H-covered 2×2 GaP(001) surface, neutral O atom on P's site, one hydrogen atom per dimer, 1.18 nm² surface cell by r2SCAN+rVV10 -> ⟨d(O–host)⟩, layer 9 1.98 Å